Computed values

formula & space group & system & theory & calculated maximum gap around the Fermi energy [eV] & calculated HOMO-LUMO energy gap ΔEHL [eV] \\
\hline
LiOH & P4/nmm & Mg substituting for Li, 1 in 16 & r²SCAN+rVV10 & 4.159 & 0.000 \\